Computed values

With r2SCAN meta-GGA, we obtain for Ni12Fe3Nb (P4/mmm) an incompressibility of 217 GPa. Calculations on Ru3CoY2 (R-3m) with r2SCAN meta-GGA yield an incompressibility of 155 GPa. With r2SCAN meta-GGA, we obtain for Ga2Nb3 (P4/mbm) an incompressibility of 179 GPa. With r2SCAN+U+rVV10, we obtain for VGa2O4 (P4122) an incompressibility of 207 GPa. Calculations on Sb10Se3 (R-3m) with r2SCAN+rVV10 yield an incompressibility of 38 GPa. Calculations on CAsON2S2F5 (P21/c) with r2SCAN+rVV10 yield an incompressibility of 17 GPa. With r2SCAN+rVV10, we obtain for Gd2SCl4 (C2/c) an incompressibility of 57 GPa. With r2SCAN meta-GGA, we obtain for Hf6O (R-3) an incompressibility of 135 GPa. With r2SCAN+rVV10, we obtain for Ca3P4 (Fdd2) an incompressibility of 56 GPa. Calculations on AlSi2P (I-42d) with r2SCAN meta-GGA yield an incompressibility of 84 GPa. With r2SCAN meta-GGA, we obtain for Ag3Cu3P2S8 (P1) an incompressibility of 71 GPa. Calculations on MnPbSrS4 (Fdd2) with r2SCAN+rVV10 yield an incompressibility of 39 GPa.